First-principles data

initially unpassivated aluminum (111) surface with hydrogen adsorbed to an areal density of 4.8 atoms/nm², removal of one surface atom as AlH(g), 0.83 nm² cell / r2SCAN+rVV10 (remark: not checked against measurements; a rebuilt layer, which a real surface needn't reach; an upper bound) / energy required for removal at the least strongly held site found, any ligands being taken from the surface 3.53 eV
initially bare Si0.5Ge0.5(100), with buckled dimers (p(2×2)), after adsorbing 13.1 F per nm², removal of one surface atom as GeF(g), 1.23 nm² cell / HSE06//r2SCAN+rVV10 (remark: not checked against measurements; a rebuilt layer, which a real surface needn't reach; an upper bound; one random arrangement of the alloy) / energy required for removal at the least strongly held site found, any ligands being taken from the surface 3.56 eV
monolayer H-terminated Si(110) (one H per top Si atom) after adsorbing 4.8 HCl molecules per nm², removal of one surface atom as SiCl4(g), 1.25 nm² cell / r2SCAN+rVV10 (remark: not checked against measurements; a rebuilt layer, which a real surface needn't reach; an upper bound) / energy required for removal at the least strongly held site found, any ligands being taken from the surface 2.28 eV
hydroxylated β-Ga2O3(010) (starting terminal/bridging OH = 5.8/5.8 nm⁻²) with Cl substituting for OH at a coverage of 11.6 Cl nm⁻², removal of one surface atom as GaCl3(g), 1.37 nm² cell / rev-vdW-DF2//r2SCAN+rVV10 (remark: not checked against measurements; a rebuilt layer, which a real surface needn't reach; an upper bound) / energy required for removal at the least strongly held site found, any ligands being taken from the surface 1.44 eV
Mo(110) with 3.6 Cl atoms per nm² coadsorbed with a pre-existing (2×1) half monolayer of O in three-fold hollow sites, removal of one surface atom as MoO2Cl2(g), 1.12 nm² cell / r2SCAN+rVV10 (remark: not checked against measurements; a rebuilt layer, which a real surface needn't reach; an upper bound) / energy required for removal at the least strongly held site found, any ligands being taken from the surface 7.88 eV
initially bare amorphous InGaZnO4, after replacing 1.7 O per nm² by 2 Br each, removal of one surface atom as ZnBr2(g), 1.16 nm² cell / HSE06//r2SCAN+rVV10 (remark: not checked against measurements; an upper bound; one patch of a glass that a learned potential made) / energy required for removal at the least strongly held site found, any ligands being taken from the surface 2.47 eV
clean InP(110) surface after uptake of 10.9 Cl atoms/nm², removal of one surface atom as InCl2(g), 1.47 nm² cell / RPBE//r2SCAN+rVV10 (remark: not checked against measurements; a rebuilt layer, which a real surface needn't reach; an upper bound) / energy required for removal at the least strongly held site found, any ligands being taken from the surface 1.74 eV
initially bare Cu(100), after adsorbing 3.9 I per nm², removal of one surface atom as Cu(g), 1.01 nm² cell / RPBE//r2SCAN+rVV10 (remark: not checked against measurements; an upper bound) / energy required for removal at the least strongly held site found, any ligands being taken from the surface 3.31 eV